hybrid DFT (HSE06) gives a pair made of a La dopant on a Zr site and a missing O atom in m-ZrO2 (charge +2, spin 1/2, on the O site with 3 Zr at a mean 2.09 Å, about C1 symmetry, nucleus: Zr with 7 O at 2.07 to 2.22 Å, 4.37 Å from the atom with the most spin) a quadrupole interaction constant eQV_zz/h for zirconium-91 of -40.5 MHz, a quadrupole asymmetry parameter of 0.67, a net spin within the atom's Voronoi cell of 0.001 electrons and an atomic d spin population ρ_d (PAW sphere) of -0.001 electrons.